Calculated properties

r2SCAN meta-GGA run on CsNaHgF6 (#149), (11-20) facet, film thickness 5.9 Å (remark: doubtful: the gap is so narrow that the bands may be crossed or inverted) finished: computed band gap = 0.12 eV
DFT (PBEsol) run on Zr3Nb2N5 (#12), (100) facet, film thickness 18.4 Å finished: work function = 4.46 eV
vdW-DF run on ScCuGe (P-62m) finished: density of states within about 0.2 eV of the Fermi level = 0.165 states/eV per atom
r2SCAN+SOC run on MgLaZn (#189), (10-10) facet, film thickness 6.4 Å (remark: doubtful: it includes the strain energy of another functional's geometry) finished: surface energy = 1.03 J/m2
mBEEF run on CaTi2N3 (#71) finished: density of states within about 0.2 eV of the Fermi level = 0.388 states/eV per atom
HSE06 hybrid DFT run on Ir3Si (#140), (101) facet, film thickness 4.4 Å finished: density of states within about 0.2 eV of the Fermi level = 0.608 states/eV per atom
r2SCAN meta-GGA run on Cs3TcO4 (#121) (remark: doubtful) finished: hole mass (harmonic mean over directions) = 4.339 m_e
vdW-DF-C09 run on BaCaZn (P21/m) finished: density of states within about 0.4 eV of the Fermi level = 0.927 states/eV per atom
HSE12s run on ordered WSe0.5Te1.5 (#11), freestanding sheet, 1 monolayer finished: computed band gap = 1.47 eV
r2SCAN+rVV10 run on LiTlZnSe2 (P3m1), As substituting for Se (next to 1 Li and 3 Zn), 1 in 12 (remark: doubtful: the cells may be in different spin or electronic states, so their differences needn't come from the stated change) finished: computed widest gap near the Fermi level = 0.919 eV
r2SCAN+D3(BJ) run on CaGa2Sn (#62), (100) facet, film thickness 10.7 Å finished: work function = 3.71 eV
r2SCAN meta-GGA run on ScAg8Zn2 (C2/m), (110) surface, 11.9 Å film finished: surface energy = 1.25 J/m2